DFT results

crystal; system; method; remark; result
a-InGaZnO4 cooled at a rate of 270 × 10¹² K/s; "O vacancy (charge +1; the missing O was bonded to 2 In, 1 Ga and 1 Zn; nearest metals Ga at 1.9 Å, Zn at 2.0 Å, In at 2.2 Å, In at 2.3 Å and Ga at 3.7 Å)"; HSE06 on r²SCAN geometries; "not checked against measurements; a learned potential made the glass; it may ionize in a larger cell; this form is never the stable one in HSE06"; "In, Ga and H hyperfine-induced ESR width (SD of the full spectrum about its centre) 201.5 mT; residual In, Ga and H hyperfine-induced ESR width without the dominant nucleus (SD of the full spectrum about its centre) 107.6 mT; spin-density participation ratio normalised to a cell of about 170 atoms 0.124"
amorphous GaZnO_x (Ga/Zn = 5/1); "O vacancy (charge +1; the missing O was bonded to 2 Ga and 1 Zn; nearest metals Ga at 1.8 Å, Zn at 2.0 Å, Ga at 2.7 Å, Ga at 3.2 Å and Ga at 3.7 Å)"; LAK on r²SCAN geometries; "not checked against measurements; a learned potential made the glass; this form is never the stable one in HSE06"; "In, Ga and H hyperfine-induced ESR width (SD of the full spectrum about its centre) 105.7 mT; residual In, Ga and H hyperfine-induced ESR width without the dominant nucleus (SD of the full spectrum about its centre) 2.5 mT; spin-density participation ratio normalised to a cell of about 170 atoms 0.031"
amorphous Ga2O3; "O vacancy (charge +1; the missing O was bonded to 3 Ga; nearest metals Ga at 1.8 Å, Ga at 1.9 Å, Ga at 2.2 Å, Ga at 3.4 Å and Ga at 3.5 Å)"; LAK on r²SCAN geometries; "not checked against measurements; a learned potential made the glass; this form is never the stable one in HSE06"; "In, Ga and H hyperfine-induced ESR width (SD of the full spectrum about its centre) 102.9 mT; residual In, Ga and H hyperfine-induced ESR width without the dominant nucleus (SD of the full spectrum about its centre) 7.1 mT; spin-density participation ratio normalised to a cell of about 180 atoms 0.029"
amorphous GaZnO_x (Ga/Zn = 1/1); "O vacancy (charge +1; the missing O was bonded to 3 Ga; nearest metals Ga at 1.8 Å, Ga at 2.0 Å, Ga at 2.1 Å, Zn at 3.3 Å and Zn at 3.6 Å)"; HSE06 on r²SCAN geometries; "not checked against measurements; a learned potential made the glass; this form is never the stable one in HSE06"; "In, Ga and H hyperfine-induced ESR width (SD of the full spectrum about its centre) 84.8 mT; residual In, Ga and H hyperfine-induced ESR width without the dominant nucleus (SD of the full spectrum about its centre) 9.4 mT; spin-density participation ratio normalised to a cell of about 160 atoms 0.035"
amorphous In-Ga-Zn-O (In:Ga:Zn = 1:2:1); "O vacancy (charge +1; the missing O was bonded to 3 In and 1 Ga; nearest metals In at 2.4 Å, In at 2.4 Å, In at 2.6 Å, Ga at 2.9 Å and Zn at 3.1 Å)"; HSE06 on r²SCAN geometries; "not checked against measurements; a learned potential made the glass; it may ionize in a larger cell; this form is never the stable one in HSE06"; "In, Ga and H hyperfine-induced ESR width (SD of the full spectrum about its centre) 600.5 mT; residual In, Ga and H hyperfine-induced ESR width without the dominant nucleus (SD of the full spectrum about its centre) 63.2 mT; spin-density participation ratio normalised to a cell of about 170 atoms 0.034"